DFT results

Crystal  Symmetry  Functional  Remark  Bulk modulus [GPa]  measured
4H-Si  -  PBEsol  -  94  Si (Fd-3m): bulk modulus = 98.8 GPa (isothermal)
GeHf$_{5}$N$_{8}$  Pm  PBE  -  121  -
Cu  Fm-3m  BLYP  doubtful  117  bulk modulus = 138 GPa (fcc)
CuPt-ordered In$_{0.5}$Ga$_{0.5}$P  R3m  LDA  -  75  -
ordered Sc$_{0.5}$Ga$_{0.25}$Al$_{0.25}$N  Imm2  PET-MAD-S 1.6 (machine-learned potential)  -  208  -
AuAgCd2Pb2  F222  AM05  -  68  -
Cd$_{6}$S$_{2}$Se$_{3}$Te  P3m1  MACE-MPA-0 (machine-learned potential)  -  40  -
ordered CuGa$_{0.5}$Al$_{0.5}$O$_{2}$  P-3m1  PBE  -  159  -
HfSnS$_{4}$ (hafnium tin sulfide)  P-3m1  LDA  -  41  -
Ti2CrN3  C2/c  MACE-MPA-0 (machine-learned potential)  -  233  -
InBNSb  R3m  PET-MAD-S 1.6 (machine-learned potential)  -  88  -
ordered In$_{0.5}$Al$_{0.5}$As  P4/mmm  PBEsol  -  80  -